Q: What does HISS give for a V_O–2H complex near the o-Hf₀.₅Zr₀.₅O₂(100)/a-SiO₂ interface (located 1.8 Å inside the orthorhombic Hf₀.₅Zr₀.₅O₂ layer from interface 1) (remark: one site in one model; shallow levels aren't counted; the passivant doesn't stay bonded at the defect; the defect moves or rebonds away from this site)?
A: The q_stable at E_F = E_VBM of orthorhombic Hf₀.₅Zr₀.₅O₂ is 4 e and the stable charge q for E_F at the CBM of orthorhombic Hf₀.₅Zr₀.₅O₂ is -2 e.

Task: estimate the HISS result for V_O near the interface of orthorhombic Hf₀.₅Zr₀.₅O₂ with its (100) face on amorphous Al₂O₃ (mixed Al/Hf coordination (2 Al, 1 Hf), 0.7 Å inside a-Al₂O₃ from interface 1) (remark: one site in one model; shallow levels aren't counted; a lower structure may be missing).
Answer: q_stable at E_F = E_VBM of orthorhombic Hf₀.₅Zr₀.₅O₂ 2 e and stable charge q for E_F at the CBM of orthorhombic Hf₀.₅Zr₀.₅O₂ 0.00 e